First-principles data

PBEsol on r2SCAN geometries predicts that Znᵢ diffusion in dititanium nitride (Ti₂N) in No. 136 (remark: not checked against measurements) has an activation energy for migration in the [001] direction of 0.11 eV, an Em (3D) of 2.77 eV and a highest saddle-point energy along the Zn diffusion path relative to bulk Zn of 3.92 eV.

hybrid DFT (HSE06) predicts that Ti migration by the interstitial mechanism in CaF2 in Fm-3m (path: the lowest for long-range travel, charge +2) (remark: not checked against measurements) has an activation energy for migration of 3.30 eV and a migration volume (positive if pressure raises the barrier) of 14.3 Å3.

RPBE predicts that diffusion of the pair of substitutional Ru and a vacancy on Al sites along the (112)[1-10] symmetric tilt grain boundary in θ-CuAl2 (remark: not checked against measurements; the defect's lowest form includes an antisite, and might come apart; a path might leave an antisite behind; a lower path may exist) has a migration barrier Em, [11̄0] direction of 2.34 eV, a migration barrier Em, [111̄] direction of 2.34 eV, an excess migration barrier over bulk for the easiest direction of 1.35 eV and a migration barrier in the easiest direction minus the bulk's, plus the segregation energy of -1.16 eV.

RPBE on r2SCAN geometries gives Rhᵢ diffusion in molybdenum monocarbide (MoC) in No. 187 (remark: not checked against measurements) an in-plane migration barrier, (001) plane of 0.98 eV, an upper bound on the migration barrier for three-dimensional diffusion of 2.79 eV, a highest saddle-point energy along the Rh diffusion path relative to bulk Rh of 9.65 eV, a true interstitial energy above the ground-state configuration on a host lattice site of 0.39 eV and a migration barrier for purely interstitial diffusion, without occupying a host lattice site of 2.40 eV.

PBEsol on r2SCAN geometries gives La migration by the vacancy mechanism in Ta2AlC in P63/mmc (on Al's site, paired with a vacancy of Al) (remark: not checked against measurements; an upper bound; activation energies built on it missed their lab check) an in-plane migration barrier, (001) plane of 0.88 eV and an E_saddle,max (solute hops) − E_min (solute–vacancy pair) of 0.04 eV.

PBEsol on r2SCAN geometries predicts that vacancy-assisted Co migration in intermetallic IrAl in No. 221 (replacing aluminum, with an aluminum-site vacancy as its partner) (remark: not checked against measurements; activation energies built on it missed their lab check) has an Em (3D) of 2.87 eV and an E_saddle,max (solute hops) − E_min (solute–vacancy pair) of 2.87 eV.

RPBE gives diffusion of the interstitial O in bulk C54 TiSi2 (remark: the same calculation in r2SCAN missed its lab check) a diffusion barrier of 0.35 eV.

RPBE on r2SCAN geometries gives Moᵢ diffusion in iridium monosilicide (IrSi) in No. 62 (cell setting with b < a < c) (remark: not checked against measurements) an activation energy for migration in the [010] direction of 1.46 eV, an Em (3D) of 1.63 eV and a highest saddle-point energy along the Mo diffusion path relative to bulk Mo of 4.27 eV.

RPBE gives Σ3 (111)[11̄0] symmetric tilt grain-boundary diffusion of the substitutional Cl–vacancy pair, vacancy on Rh sites, in CsCl-type RhAl (remark: not checked against measurements; a path might leave an antisite behind) a migration barrier Em, [11̄0] direction of 1.65 eV, a migration barrier Em, [112̄] direction of 1.65 eV, an excess migration barrier over bulk for the easiest direction of -1.74 eV and a migration barrier in the easiest direction minus the bulk's, plus the segregation energy of -3.05 eV.

RPBE predicts that the Si vacancy on Si/W-terminated C11b WSi2(110) (ideal cut) (remark: the same calculation in r2SCAN missed its lab check on pure metals' adatoms; this ideal face wouldn't be stable in equilibrium) has a hopping barrier along [1̄10] of 0.60 eV and a migration energy perpendicular to [1̄10] of 0.60 eV.

optB86b-vdW on r2SCAN geometries gives vacancy-assisted Ga migration in platinum dialuminide (PtAl₂) in No. 225 (replacing aluminum, with an aluminum-site vacancy as its partner) (remark: not checked against measurements; activation energies built on it missed their lab check) an Em (3D) of 0.94 eV and an E_saddle,max (solute hops) − E_min (solute–vacancy pair) of 0.79 eV.

PBEsol on r2SCAN geometries predicts that Irᵢ diffusion in tantalum carbide (TaC) in No. 225 (remark: not checked against measurements) has an Em (3D) of 2.02 eV, a highest saddle-point energy along the Ir diffusion path relative to bulk Ir of 11.24 eV, a true interstitial energy above the ground-state configuration on a host lattice site of 0.53 eV and a migration barrier for purely interstitial diffusion, without occupying a host lattice site of 1.49 eV.

RPBE on r2SCAN geometries gives Rhᵢ diffusion in niobium disilicide (NbSi₂) in No. 180 (remark: not checked against measurements) an activation energy for migration in the [100] direction of 1.67 eV, an Em (3D) of 2.05 eV and a highest saddle-point energy along the Rh diffusion path relative to bulk Rh of 3.53 eV.

DFT (r2SCAN) gives Fe migration by the vacancy mechanism in Mo2C in Pbcn (on Mo's site, paired with a vacancy of Mo, axes a < c < b) (remark: not checked against measurements; activation energies built on it missed their lab check) an activation energy for migration in the [100] direction of 2.64 eV, an upper bound on the migration barrier for three-dimensional diffusion of 2.69 eV and an E_saddle,max (solute hops) − E_min (solute–vacancy pair) of 1.75 eV.

optB86b-vdW on r2SCAN geometries gives vacancy-assisted Ti migration in intermetallic Ru₂Al₃ in No. 139 (replacing aluminum, with an aluminum-site vacancy as its partner) (remark: not checked against measurements; a lower, disordered structure isn't counted; an upper bound; activation energies built on it missed their lab check) an in-plane migration barrier, (001) plane of 0.89 eV, an upper bound on the migration barrier for three-dimensional diffusion of 3.41 eV and an E_saddle,max (solute hops) − E_min (solute–vacancy pair) of 0.89 eV.

DFT (r2SCAN) gives vacancy-assisted Os migration in zirconium diboride (ZrB₂) in No. 191 (replacing zirconium, with a zirconium-site vacancy as its partner) (remark: not checked against measurements; activation energies built on it missed their lab check) an in-plane migration barrier, (001) plane of 5.14 eV, an upper bound on the migration barrier for three-dimensional diffusion of 7.35 eV and an E_saddle,max (solute hops) − E_min (solute–vacancy pair) of 4.23 eV.

RPBE on r2SCAN geometries gives vacancy-assisted Sc migration in iridium oxide (IrO₂) in No. 136 (replacing iridium, with an iridium-site vacancy as its partner) (remark: not checked against measurements; activation energies built on it missed their lab check) an activation energy for migration in the [110] direction of 4.02 eV, an upper-bound migration barrier for diffusion in the (001) plane of 4.13 eV, an upper bound on the migration barrier for three-dimensional diffusion of 4.38 eV and an E_saddle,max (solute hops) − E_min (solute–vacancy pair) of 2.08 eV.

DFT-PBEsol predicts that diffusion of the pair of substitutional C and a vacancy on N sites along the Σ3 (111)[1-10] symmetric tilt grain boundary in rock-salt TiN (remark: not checked against measurements) has a migration barrier Em, [11̄0] direction of 3.94 eV, a migration barrier Em, [112̄] direction of 3.94 eV, an excess migration barrier over bulk for the easiest direction of -0.48 eV and a migration barrier in the easiest direction minus the bulk's, plus the segregation energy of -0.60 eV.

optB86b-vdW on r2SCAN geometries predicts that Snᵢ diffusion in zirconium carbide (ZrC) in No. 225 (remark: not checked against measurements) has an Em (3D) of 3.76 eV, a highest saddle-point energy along the Sn diffusion path relative to bulk Sn of 12.19 eV, a true interstitial energy above the ground-state configuration on a host lattice site of 2.31 eV and a migration barrier for purely interstitial diffusion, without occupying a host lattice site of 1.45 eV.

RPBE on r2SCAN geometries predicts that vacancy-assisted Li migration in niobium diboride (NbB₂) in No. 191 (replacing niobium, with a niobium-site vacancy as its partner) (remark: not checked against measurements; activation energies built on it missed their lab check) has an in-plane migration barrier, (001) plane of 5.72 eV, an upper bound on the migration barrier for three-dimensional diffusion of 8.24 eV and an E_saddle,max (solute hops) − E_min (solute–vacancy pair) of 1.89 eV.

DFT-PBEsol gives Arᵢ diffusion in cubic boron arsenide (path: the lowest for long-range travel, charge 0) (remark: not checked against measurements) an activation energy for migration of 1.77 eV, a migration volume (positive if pressure raises the barrier) of 4.4 Å3, a strain derivative of the migration barrier for biaxial strain in the (001) plane (tensile positive), minimum over orientations of -77 meV/%, a strain derivative of the migration barrier for biaxial strain in the (001) plane (tensile positive), maximum over orientations of -17 meV/%, a lower limit over orientations of the slope of hopping barrier versus tensile strain, uniaxial loading along [110] of -116 meV/% and a max. dE_m/dε over orientations (uniaxial stress ∥ [110], tensile ε > 0) of 42 meV/%.

RPBE predicts that diffusion of the pair of substitutional Mn and a vacancy on Ni sites along the (110) twin boundary in MnP-type NiSi (remark: not checked against measurements) has a migration barrier Em, [001] direction of 1.79 eV, a migration barrier Em, [11̄0] direction of 1.79 eV, an excess migration barrier over bulk for the easiest direction of -0.44 eV and a migration barrier in the easiest direction minus the bulk's, plus the segregation energy of -0.91 eV.

hybrid DFT (HSE06) predicts that Mnᵢ diffusion in cubic gallium phosphide (path: the lowest for long-range travel, charge +2) (remark: not checked against measurements) has an activation energy for migration of 0.96 eV, a migration volume (positive if pressure raises the barrier) of 3.3 Å3, a strain derivative of the migration barrier for biaxial strain in the (001) plane (tensile positive) of -21 meV/%, a lower limit over orientations of the slope of hopping barrier versus tensile strain, uniaxial loading along [110] of -24 meV/% and a max. dE_m/dε over orientations (uniaxial stress ∥ [110], tensile ε > 0) of 4 meV/%.

DFT-PBEsol gives diffusion of the interstitial H along the Σ9 (221)[1-10] symmetric tilt grain boundary in CsCl-type RuAl (remark: not checked against measurements) a migration barrier Em, [11̄0] direction of 0.40 eV, a migration barrier Em, [114̄] direction of 0.68 eV, an excess migration barrier over bulk for the easiest direction of 0.22 eV and a migration barrier in the easiest direction minus the bulk's, plus the segregation energy of -0.22 eV.